formula & symmetry & functional & E$_{form}$ [eV per atom] \\
\hline
cubic AlCo$_3$ & Fm$\bar{3}$m, #225 & r²SCAN & -0.23 \\